First-principles data

With DFT (r2SCAN), we obtain for PtRh3 (Cmmm) a bulk elastic modulus of 280 GPa.
Calculations on TiTaPd2Si2 (Amm2) with DFT-PBEsol yield a bulk elastic modulus of 170 GPa.
With PET-OMat-S (machine-learned potential), we obtain for Co<sub>2</sub>NiSn<sub>2</sub> (R3m, #160) a bulk elastic modulus of 126 GPa.
With DFT-PBEsol, we obtain for Sc<sub>5</sub>Ru (C2/m, #12) a bulk elastic modulus of 68 GPa.
With MACE-MPA-0 (machine-learned potential), we obtain for aluminum orthoarsenate (Fd-3m, #227) a bulk elastic modulus of 183 GPa. Measurements on AlAsO4 (trigonal, P3121) find a bulk modulus of 36 GPa.
With DFT (r2SCAN), we obtain for YLu3Zn2In2 (P-4m2) a bulk elastic modulus of 69 GPa.
Calculations on Hf<sub>2</sub>ZrS<sub>4</sub>Se<sub>2</sub> (P3m1, #156) with rVV10 yield a bulk elastic modulus of 38 GPa.
Calculations on Y<sub>3</sub>InO (Pm-3m, #221) with MACE-MPA-0 (machine-learned potential) yield a bulk elastic modulus of 71 GPa.
Calculations on Cd<sub>2</sub>Si<sub>2</sub>Bi<sub>3</sub>Sb (C2, #5) with DFT-PBEsol yield a bulk elastic modulus of 40 GPa.
With MACE-MPA-0 (machine-learned potential), we obtain for GaAlPSb (I212121) a bulk elastic modulus of 66 GPa.
Calculations on PtAlGe (F-43m, #216) with hybrid DFT (HSE06) yield a bulk elastic modulus of 135 GPa.
With DFT-PBEsol, we obtain for Ba<sub>3</sub>Sc<sub>2</sub>ZrS<sub>5</sub>O<sub>4</sub> (P1, #1) a bulk elastic modulus of 59 GPa.
With DFT-PBEsol, we obtain for Sr2Al2O5 (C2/m) a bulk elastic modulus of 116 GPa.
With DFT-PBEsol, we obtain for Cu2GeSe2Te (Imm2) a bulk elastic modulus of 67 GPa.
With PET-OMat-S (machine-learned potential), we obtain for NiAg<sub>3</sub> (P4/mmm, #123) a bulk elastic modulus of 105 GPa.
Calculations on CuAu2AsSe4 (I-42m) with DFT-PBEsol yield a bulk elastic modulus of 70 GPa.